{"formula": "tetragonal Pd5PbAs", "sg": "P4/mmm", "case": "-2.4% biaxial strain parallel to (001), zero out-of-plane strain", "xc": "OFR2", "reflectance at 589 nm [%]": 64.17, "refractive index at 589 nm": 2.953, "extinction coefficient at 589 nm": 4.163, "refractive index at 193 nm": 1.544, "extinction coefficient at 193 nm": 1.775}
{"formula": "monoclinic HfTa2Pt2S10", "sg": "C2/m", "case": "at p = 4.5 GPa", "xc": "r²SCAN+D3(BJ)", "reflectance at 589 nm [%]": 39.48, "refractive index at 589 nm": 3.389, "extinction coefficient at 589 nm": 1.771, "refractive index at 193 nm": 2.103, "extinction coefficient at 193 nm": 1.681}
{"formula": "tetragonal USb2", "sg": "P4/nmm", "case": "ε_[100] = +1%, uniaxial", "xc": "r2SCAN", "remark": "doubtful: the cells may be in different spin or electronic states, so their differences needn't come from the stated change", "reflectance at 589 nm [%]": 51.88, "refractive index at 589 nm": 3.299, "extinction coefficient at 589 nm": 2.990, "refractive index at 193 nm": 1.604, "extinction coefficient at 193 nm": 2.719}
{"formula": "tetragonal ThRhAs", "sg": "P-42m", "xc": "r2SCAN", "reflectance at 589 nm [%]": 46.57, "refractive index at 589 nm": 3.805, "extinction coefficient at 589 nm": 2.324, "refractive index at 193 nm": 1.540, "extinction coefficient at 193 nm": 2.495}
{"formula": "tetragonal WRuCu", "sg": "I4mm", "xc": "r2SCAN", "reflectance at 589 nm [%]": 55.90, "refractive index at 589 nm": 4.117, "extinction coefficient at 589 nm": 3.341, "refractive index at 193 nm": 1.450}
{"formula": "tetragonal NbWMo6", "sg": "P4/mmm", "xc": "rSCAN", "reflectance at 589 nm [%]": 57.95, "refractive index at 589 nm": 3.890, "extinction coefficient at 589 nm": 3.619, "refractive index at 193 nm": 0.901, "extinction coefficient at 193 nm": 3.250}
{"formula": "tetragonal Nb5Mo3", "sg": "P4/mmm", "xc": "PBEsol", "reflectance at 589 nm [%]": 58.32, "refractive index at 193 nm": 0.932, "extinction coefficient at 193 nm": 2.905}
{"formula": "MgSiO3 post-perovskite", "sg": "Cmcm", "xc": "SCAN+rVV10", "reflectance at 589 nm [%]": 7.675, "refractive index at 589 nm": 1.766, "extinction coefficient at 589 nm": 0.000, "refractive index at 193 nm": 1.976, "extinction coefficient at 193 nm": 0.054, "experiment": "MgSiO3 (enstatite): refractive index = 1.66 (at 589 nm, single listed value)"}
{"formula": "Ag4Mg5Tl", "sg": "P4/mmm", "xc": "r2SCAN", "reflectance at 589 nm [%]": 80.84, "refractive index at 589 nm": 1.230, "extinction coefficient at 589 nm": 4.551, "refractive index at 193 nm": 0.546, "extinction coefficient at 193 nm": 1.423}
{"formula": "WTi2Se6", "sg": "P-31m", "xc": "PBEsol", "reflectance at 589 nm [%]": 52.62, "refractive index at 589 nm": 2.859, "extinction coefficient at 589 nm": 3.041, "refractive index at 193 nm": 1.498, "extinction coefficient at 193 nm": 1.421}
{"formula": "tausonite (SrTiO3)", "xc": "HSE06", "remark": "doubtful: two programs disagree under PBEsol", "reflectance at 589 nm [%]": 14.42, "extinction coefficient at 193 nm": 1.534}
{"formula": "trigonal Sc2C", "sg": "P-3m1", "xc": "r2SCAN", "reflectance at 589 nm [%]": 32.58, "refractive index at 589 nm": 2.869, "refractive index at 193 nm": 1.900, "extinction coefficient at 193 nm": 1.904}
{"formula": "orthorhombic TiSe", "sg": "Pnma", "case": "-3.6% biaxial strain parallel to (001), zero out-of-plane strain", "xc": "GAM", "reflectance at 589 nm [%]": 47.98, "refractive index at 589 nm": 3.071, "extinction coefficient at 589 nm": 2.654, "refractive index at 193 nm": 1.775, "extinction coefficient at 193 nm": 2.439}
{"formula": "rhombohedral KNaLiCu3P2", "sg": "R3m", "xc": "r2SCAN", "remark": "doubtful", "reflectance at 589 nm [%]": 30.15, "extinction coefficient at 589 nm": 1.268}
{"formula": "tetragonal Zr2MoSi2", "sg": "P4/mbm", "case": "shear strain of +3.6% between the [110] and [001] directions", "xc": "r2SCAN", "reflectance at 589 nm [%]": 52.91, "refractive index at 589 nm": 3.706, "extinction coefficient at 589 nm": 3.055, "refractive index at 193 nm": 2.331, "extinction coefficient at 193 nm": 2.155}
{"formula": "cubic AuGeSb", "sg": "F-43m", "case": "ε_[110] = +1%, uniaxial", "xc": "r2SCAN", "reflectance at 589 nm [%]": 65.70, "refractive index at 589 nm": 2.966, "extinction coefficient at 589 nm": 4.343, "refractive index at 193 nm": 0.924, "extinction coefficient at 193 nm": 2.227}
{"formula": "trigonal Zr2MoSiC4", "sg": "P3m1", "xc": "r2SCAN", "reflectance at 589 nm [%]": 34.91, "refractive index at 589 nm": 3.561, "extinction coefficient at 589 nm": 1.040, "refractive index at 193 nm": 1.761, "extinction coefficient at 193 nm": 2.207}
{"formula": "orthorhombic ordered Cd0.2Hg0.6Mg0.2Se", "sg": "Imm2", "case": "at p = 4.5 GPa", "xc": "HSE06", "reflectance at 589 nm [%]": 23.67, "refractive index at 589 nm": 2.813, "extinction coefficient at 193 nm": 1.522}
{"formula": "cubic Pd6Cu2B", "sg": "Fm-3m", "case": "(001) in-plane biaxial strain of +3%", "xc": "LDA", "reflectance at 589 nm [%]": 63.28, "refractive index at 589 nm": 2.053, "extinction coefficient at 589 nm": 3.611, "refractive index at 193 nm": 1.562, "extinction coefficient at 193 nm": 1.619}
{"formula": "1T-TiSe2", "sg": "P-3m1", "case": "+1.5% uniaxial strain along [1-100]", "xc": "r²SCAN+D3(BJ)", "reflectance at 589 nm [%]": 40.32, "refractive index at 589 nm": 2.085, "extinction coefficient at 589 nm": 2.111, "refractive index at 193 nm": 1.022, "extinction coefficient at 193 nm": 1.626, "experiment": "unstrained TiSe2 (P-3m1): refractive index = 5.92"}
{"formula": "V5RhCd2", "sg": "P-4m2", "case": "on the lattice of V5RhGa2", "xc": "r2SCAN", "reflectance at 589 nm [%]": 61.62, "refractive index at 589 nm": 3.439, "extinction coefficient at 589 nm": 4.017, "refractive index at 193 nm": 1.148, "extinction coefficient at 193 nm": 2.244}
{"formula": "In3CuO", "sg": "P4/mbm", "xc": "PBEsol", "reflectance at 589 nm [%]": 68.09, "refractive index at 589 nm": 2.003, "extinction coefficient at 589 nm": 4.011, "refractive index at 193 nm": 0.845, "extinction coefficient at 193 nm": 1.705, "lowest optical phonon at the zone centre (negative if imaginary) [cm⁻¹]": -217.2}
{"formula": "rhombohedral MgHg5Se6", "sg": "R32", "case": "at the lattice parameters of MgPb5Se6", "xc": "PBEsol", "reflectance at 589 nm [%]": 37.75, "refractive index at 589 nm": 3.193, "extinction coefficient at 589 nm": 1.714, "refractive index at 193 nm": 1.516, "extinction coefficient at 193 nm": 1.660}
{"formula": "orthorhombic ordered Mg0.25Cd0.75Se0.5Te0.5", "sg": "Cmmm", "xc": "BEEF-vdW", "reflectance at 589 nm [%]": 39.42, "refractive index at 589 nm": 4.086, "extinction coefficient at 589 nm": 1.055, "refractive index at 193 nm": 1.391, "extinction coefficient at 193 nm": 1.726}